Computed values

## reaction Ru(C6H6)(chd)* → Ru(C6H6)* + chd* on Ru(0001) precovered with 10.1 H per nm², 1.59 nm² cell, chd: 1,3-cyclohexadiene
rev-vdW-DF2 results
remark: this method missed its lab check on clean surfaces' barriers; the search may have missed a lower arrangement of the layer; the clean surface's value is doubtful; only an estimate, as no saddle converged; it binds differently on the clean surface
change in transition-state energy from the clean surface, with both energies relative to the gas: 4.23 eV

## the reaction MoCl4* + B* → MoCl3* + BCl* on Mo(110) precovered with 23.2 B per nm², 1.12 nm² cell
RPBE//rev-vdW-DF2 results
remark: the barrier may be too high, as the path starts above the reactants' lowest state
change in transition-state energy from the clean surface, with both energies relative to the gas: 0.66 eV